Simulation summary

beta-SiC, carbon-site oxygen, defect charge +1, spin moment 1 μ_B, 1×10²⁰ defects per cm³, 300 K, BTE-RTA, phonon-electron scattering not included / PBEsol (partly with r²SCAN force constants) + T-matrix and Boltzmann transport (remark: the same calculation in r2SCAN missed its lab check on dopants that give free carriers; the defect's scattering is probably a little low; leaves out scattering by the defect's spin or reorientation) / ν at 50% cumulative κ_L: 3.4 THz / phonon mean free path Λ corresponding to a normalized cumulative thermal conductivity of 50%: 750 nm